{"formula": "CaSiAs2", "sg": "I-42d", "xc": "PBEsol", "remark": "doubtful", "static dielectric constant": 24.9}
{"formula": "FrAg3S2", "sg": "C2/m", "xc": "r2SCAN", "static dielectric constant": 6.4}